When Fe5PtNi6 (space group Cmmm) is calculated with EAM (force field), the arithmetic mean of the Voigt and Reuss shear moduli is 55.32 GPa, the Young's modulus (Voigt–Reuss–Hill average) is 148.6 GPa, the Poisson's ratio νH in the Hill approximation is 0.343, the polycrystalline longitudinal sound velocity is 4.787 km s⁻¹, the shear sound speed (polycrystalline) is 2.337 km s⁻¹ and the θD^el is 348.4 K.

When LiNbRhIn (space group F-43m) (lattice parameters set to LiNbRhAl values) is calculated with MACE-MPA-0 (machine-learned potential), the arithmetic mean of the Voigt and Reuss shear moduli is 100.5 GPa, the Young's modulus (Voigt–Reuss–Hill average) is 265.3 GPa, the elastic stiffness constant C11 is 339.6 GPa, the elastic stiffness constant C12 is 199.4 GPa, the elastic stiffness constant C44 is 127.9 GPa and the Poisson's ratio νH in the Hill approximation is 0.320.

When TaCo6Ti5 (space group Cmmm) is calculated with PET-OMat-S (machine-learned potential), the arithmetic mean of the Voigt and Reuss shear moduli is 60.28 GPa, the Young's modulus (Voigt–Reuss–Hill average) is 160.7 GPa, the Poisson's ratio νH in the Hill approximation is 0.333, the polycrystalline longitudinal sound velocity is 5.518 km s⁻¹, the shear sound speed (polycrystalline) is 2.759 km s⁻¹ and the θD^el is 386.8 K.

When ZrGaAl2 (space group P4/mmm) is calculated with MACE-MPA-0 (machine-learned potential), the arithmetic mean of the Voigt and Reuss shear moduli is 57.61 GPa, the Young's modulus (Voigt–Reuss–Hill average) is 146.6 GPa, the elastic stiffness constant C11 is 172.3 GPa, the elastic stiffness constant C12 is 81.88 GPa, the elastic stiffness constant C13 is 72.16 GPa and the elastic stiffness constant C33 is 171.6 GPa.

When NaBiZr2O6 (space group C2/m) is calculated with DFT-PBEsol, the arithmetic mean of the Voigt and Reuss shear moduli is 31.26 GPa, the Young's modulus (Voigt–Reuss–Hill average) is 76.47 GPa, the Poisson's ratio νH in the Hill approximation is 0.223, the polycrystalline longitudinal sound velocity is 4.132 km s⁻¹ and the shear sound speed (polycrystalline) is 2.467 km s⁻¹.

We ran PET-OMAD-S (machine-learned potential) on LaCu2Si (space group Cmcm) and found that its arithmetic mean of the Voigt and Reuss shear moduli is 38.28 GPa, its Young's modulus (Voigt–Reuss–Hill average) is 100.3 GPa, its Poisson's ratio νH in the Hill approximation is 0.310, its polycrystalline longitudinal sound velocity is 4.496 km s⁻¹, its shear sound speed (polycrystalline) is 2.358 km s⁻¹ and its θD^el is 301.1 K.

We ran SevenNet-0 (machine-learned potential) on GaAl4B3As8 (space group Cm) and found that its arithmetic mean of the Voigt and Reuss shear moduli is 31.32 GPa, its Young's modulus (Voigt–Reuss–Hill average) is 82.62 GPa, its Poisson's ratio νH in the Hill approximation is 0.319, its empirical Vickers hardness estimate is 4.730 GPa, its polycrystalline longitudinal sound velocity is 5.258 km s⁻¹ and its shear sound speed (polycrystalline) is 2.712 km s⁻¹.

We ran MEAM (force field) on MnFe3Co2 (space group Pm) and found that its arithmetic mean of the Voigt and Reuss shear moduli is 56.73 GPa, its Young's modulus (Voigt–Reuss–Hill average) is 154.8 GPa, its Poisson's ratio νH in the Hill approximation is 0.364, its polycrystalline longitudinal sound velocity is 5.708 km s⁻¹, its shear sound speed (polycrystalline) is 2.637 km s⁻¹ and its θD^el is 391.3 K.

When LiBiO2 (space group P21/m) is calculated with MACE-MPA-0+D3(BJ) (machine-learned potential), the arithmetic mean of the Voigt and Reuss shear moduli is 25.05 GPa, the Young's modulus (Voigt–Reuss–Hill average) is 62.92 GPa, the Poisson's ratio νH in the Hill approximation is 0.256, the polycrystalline longitudinal sound velocity is 3.331 km s⁻¹, the shear sound speed (polycrystalline) is 1.908 km s⁻¹ and the θD^el is 256.1 K.

We ran PET-OMat-S (machine-learned potential) on Ta3CoAu2Zn6 (space group Cmmm) (remark: not the ground state) and found that its arithmetic mean of the Voigt and Reuss shear moduli is 50.30 GPa, its Young's modulus (Voigt–Reuss–Hill average) is 134.3 GPa, its Poisson's ratio νH in the Hill approximation is 0.335, its polycrystalline longitudinal sound velocity is 4.046 km s⁻¹, its shear sound speed (polycrystalline) is 2.017 km s⁻¹ and its θD^el is 270.0 K.

When Ca4NiAu3 (space group Pmm2) is calculated with PET-OMat-S (machine-learned potential), the arithmetic mean of the Voigt and Reuss shear moduli is 20.11 GPa, the Young's modulus (Voigt–Reuss–Hill average) is 52.77 GPa, the Poisson's ratio νH in the Hill approximation is 0.312, the polycrystalline longitudinal sound velocity is 3.299 km s⁻¹, the shear sound speed (polycrystalline) is 1.725 km s⁻¹ and the θD^el is 196.8 K.

When CoNiCu3 (space group Imm2) is calculated with PET-OMat-S (machine-learned potential), the arithmetic mean of the Voigt and Reuss shear moduli is 63.92 GPa, the Young's modulus (Voigt–Reuss–Hill average) is 169.8 GPa, the Poisson's ratio νH in the Hill approximation is 0.329, the polycrystalline longitudinal sound velocity is 5.276 km s⁻¹, the shear sound speed (polycrystalline) is 2.666 km s⁻¹ and the θD^el is 395.6 K.

When KNaSe (space group P4/nmm) is calculated with MACE-MPA-0 (machine-learned potential), the arithmetic mean of the Voigt and Reuss shear moduli is 11.08 GPa, the Young's modulus (Voigt–Reuss–Hill average) is 28.13 GPa, the elastic stiffness constant C11 is 39.56 GPa, the elastic stiffness constant C12 is 4.72 GPa, the elastic stiffness constant C13 is 15.00 GPa and the elastic stiffness constant C33 is 34.93 GPa.

When ErPt2Zn3 (space group P6/mmm) is calculated with PET-OMat-S (machine-learned potential), the arithmetic mean of the Voigt and Reuss shear moduli is 45.73 GPa, the Young's modulus (Voigt–Reuss–Hill average) is 121.8 GPa, the elastic stiffness constant C11 is 172.0 GPa, the elastic stiffness constant C12 is 89.73 GPa, the elastic stiffness constant C13 is 85.99 GPa and the elastic stiffness constant C33 is 223.6 GPa.

We ran MACE-MPA-0 (machine-learned potential) on YSc3O6 (space group R-3) and found that its arithmetic mean of the Voigt and Reuss shear moduli is 71.16 GPa, its Young's modulus (Voigt–Reuss–Hill average) is 180.4 GPa, its elastic stiffness constant C11 is 292.1 GPa, its elastic stiffness constant C12 is 111.5 GPa, its elastic stiffness constant C13 is 56.33 GPa and its elastic stiffness constant C33 is 181.5 GPa.

We ran PET-OMat-S (machine-learned potential) on TiPt7 (space group Fm-3m) and found that its arithmetic mean of the Voigt and Reuss shear moduli is 67.87 GPa, its Young's modulus (Voigt–Reuss–Hill average) is 185.5 GPa, its elastic stiffness constant C11 is 292.7 GPa, its elastic stiffness constant C12 is 202.1 GPa, its elastic stiffness constant C44 is 89.01 GPa and its Poisson's ratio νH in the Hill approximation is 0.367.

We ran PET-OMat-S (machine-learned potential) on TiW3C2N2 (space group P3m1) and found that its arithmetic mean of the Voigt and Reuss shear moduli is 204.9 GPa, its Young's modulus (Voigt–Reuss–Hill average) is 508.5 GPa, its elastic stiffness constant C11 is 585.0 GPa, its elastic stiffness constant C12 is 194.1 GPa, its elastic stiffness constant C13 is 171.1 GPa and its elastic stiffness constant C33 is 708.5 GPa.

We ran MACE-MPA-0 (machine-learned potential) on Ca2Sc3O6 (space group C2/m) and found that its arithmetic mean of the Voigt and Reuss shear moduli is 66.94 GPa, its Young's modulus (Voigt–Reuss–Hill average) is 162.6 GPa, its Poisson's ratio νH in the Hill approximation is 0.215, its polycrystalline longitudinal sound velocity is 7.240 km s⁻¹, its shear sound speed (polycrystalline) is 4.363 km s⁻¹ and its θD^el is 605.5 K.

We ran PET-OMat-S (machine-learned potential) on VPd4Au3 (space group Fmmm) and found that its arithmetic mean of the Voigt and Reuss shear moduli is 48.83 GPa, its Young's modulus (Voigt–Reuss–Hill average) is 132.5 GPa, its Poisson's ratio νH in the Hill approximation is 0.356, its polycrystalline longitudinal sound velocity is 3.975 km s⁻¹, its shear sound speed (polycrystalline) is 1.878 km s⁻¹ and its θD^el is 249.7 K.

When Co3Pt5 (space group P4/mmm) is calculated with MACE-MPA-0 (machine-learned potential), the arithmetic mean of the Voigt and Reuss shear moduli is 101.7 GPa, the Young's modulus (Voigt–Reuss–Hill average) is 268.4 GPa, the elastic stiffness constant C11 is 428.4 GPa, the elastic stiffness constant C12 is 135.8 GPa, the elastic stiffness constant C13 is 192.1 GPa and the elastic stiffness constant C33 is 336.2 GPa.

We ran PET-OMAD-S (machine-learned potential) on PtAg3 (space group Pm-3m) and found that its arithmetic mean of the Voigt and Reuss shear moduli is 43.09 GPa, its Young's modulus (Voigt–Reuss–Hill average) is 117.6 GPa, its energy per atom referenced to the I4/mmm structure is -10.00 meV per atom, its Poisson's ratio νH in the Hill approximation is 0.364, its polycrystalline longitudinal sound velocity is 3.882 km s⁻¹ and its shear sound speed (polycrystalline) is 1.793 km s⁻¹.

We ran MACE-MPA-0+D3(BJ) (machine-learned potential) on CdGePSb (space group P1) (P1 ordered phase, 58% dissimilar pairs) and found that its arithmetic mean of the Voigt and Reuss shear moduli is 13.36 GPa, its Young's modulus (Voigt–Reuss–Hill average) is 37.13 GPa, its maximum zone-centre phonon frequency ω_max of the modelled cell is 325.8 1/cm, its E − E(I212121 ordering) is -15.08 meV per atom, its Poisson's ratio νH in the Hill approximation is 0.390 and its polycrystalline longitudinal sound velocity is 3.724 km s⁻¹.

When CdAl2C (space group P63/mmc) is calculated with MACE-MPA-0 (machine-learned potential), the arithmetic mean of the Voigt and Reuss shear moduli is 29.85 GPa, the Young's modulus (Voigt–Reuss–Hill average) is 80.41 GPa, the elastic stiffness constant C11 is 164.3 GPa, the elastic stiffness constant C12 is 71.82 GPa, the elastic stiffness constant C13 is 38.73 GPa and the elastic stiffness constant C33 is 163.4 GPa.

When BaSrSbBr (space group R3m) (lattice parameters set to BaSrSbI values) is calculated with DFT-r2SCAN, the arithmetic mean of the Voigt and Reuss shear moduli is 4.24 GPa, the Young's modulus (Voigt–Reuss–Hill average) is 11.65 GPa, the elastic stiffness constant C11 is 33.24 GPa, the elastic stiffness constant C12 is 13.55 GPa and the elastic stiffness constant C13 is 6.81 GPa.

We ran rVV10 on C2HgN2Se2 (space group P21/c) and found that its arithmetic mean of the Voigt and Reuss shear moduli is 6.06 GPa, its Young's modulus (Voigt–Reuss–Hill average) is 16.25 GPa and its Poisson's ratio νH in the Hill approximation is 0.340.

When Hf2V7C6 (space group P1) is calculated with PET-OMAD-S (machine-learned potential), the arithmetic mean of the Voigt and Reuss shear moduli is 111.5 GPa, the Young's modulus (Voigt–Reuss–Hill average) is 283.9 GPa, the Poisson's ratio νH in the Hill approximation is 0.273, the polycrystalline longitudinal sound velocity is 6.680 km s⁻¹, the shear sound speed (polycrystalline) is 3.734 km s⁻¹ and the θD^el is 558.6 K.

We ran MACE-MPA-0 (machine-learned potential) on Zr2FeIr2CoGa2 (space group P-4m2) and found that its arithmetic mean of the Voigt and Reuss shear moduli is 57.67 GPa, its Young's modulus (Voigt–Reuss–Hill average) is 156.3 GPa, its elastic stiffness constant C11 is 280.7 GPa, its elastic stiffness constant C12 is 98.28 GPa, its elastic stiffness constant C13 is 161.3 GPa and its elastic stiffness constant C33 is 214.8 GPa.

We ran DFT (LDA) on ZnPo (space group F-43m) and found that its arithmetic mean of the Voigt and Reuss shear moduli is 15.21 GPa, its Young's modulus (Voigt–Reuss–Hill average) is 40.78 GPa, its elastic stiffness constant C11 is 54.61 GPa, its elastic stiffness constant C12 is 36.76 GPa, its elastic stiffness constant C44 is 21.73 GPa and its Poisson's ratio νH in the Hill approximation is 0.341.

When W5Ta4Co (space group P4/mmm) is calculated with PET-OMat-S (machine-learned potential), the arithmetic mean of the Voigt and Reuss shear moduli is 70.02 GPa, the Young's modulus (Voigt–Reuss–Hill average) is 191.5 GPa, the elastic stiffness constant C11 is 336.7 GPa, the elastic stiffness constant C12 is 209.8 GPa, the elastic stiffness constant C13 is 183.3 GPa and the elastic stiffness constant C33 is 341.9 GPa.

We ran PET-OMAD-S (machine-learned potential) on Ba2In (space group P-62m) and found that its arithmetic mean of the Voigt and Reuss shear moduli is 5.22 GPa, its Young's modulus (Voigt–Reuss–Hill average) is 14.17 GPa, its elastic stiffness constant C11 is 20.50 GPa, its elastic stiffness constant C12 is 15.87 GPa, its elastic stiffness constant C13 is 13.48 GPa and its elastic stiffness constant C33 is 23.05 GPa.

When RhPtAl2 (space group Fm-3m) (lattice parameters set to RhNiAl2 values) is calculated with MACE-MPA-0 (machine-learned potential), the arithmetic mean of the Voigt and Reuss shear moduli is 60.91 GPa, the Young's modulus (Voigt–Reuss–Hill average) is 171.0 GPa, the elastic stiffness constant C11 is 320.4 GPa, the elastic stiffness constant C12 is 283.2 GPa, the elastic stiffness constant C44 is 127.1 GPa and the Poisson's ratio νH in the Hill approximation is 0.404.

We ran DFT-PBEsol on Mg3InN3 (space group P63/mmc) and found that its arithmetic mean of the Voigt and Reuss shear moduli is 21.70 GPa, its Young's modulus (Voigt–Reuss–Hill average) is 60.42 GPa, its elastic stiffness constant C11 is 136.7 GPa, its elastic stiffness constant C12 is 77.40 GPa and its elastic stiffness constant C13 is 47.78 GPa.